Calculated properties

Q: What does r²SCAN+U shifted to the HSE06 gap give for barium nickel pyrophosphate (P-1, no. 2)?
A: The refractive index at 589 nm (at 6° from b) is 1.69, the refractive index at 589 nm (at 19° from c) is 1.70 and the refractive index at 589 nm (at 23° from a) is 1.71.

Q: What does r²SCAN+U+rVV10 shifted to the HSE06 gap give for CrO5P (P4/n, no. 85)?
A: The refractive index at 589 nm (across c) is 2.12 and the refractive index at 589 nm (along c) is 2.23.

Q: What does r²SCAN shifted to the HSE06 gap give for Pa2PoO7 (R-3m, no. 166)?
A: The refractive index at 589 nm (across c) is 2.42 and the refractive index at 589 nm (along c) is 2.48.

Q: What does r²SCAN+rVV10 shifted to the HSE06 gap give for UGaBr6 (C2/m, no. 12)?
A: The refractive index at 589 nm (at 18° from c) is 1.45, the refractive index at 589 nm (at 9° from b) is 2.22 and the refractive index at 589 nm (at 35° from a) is 2.52.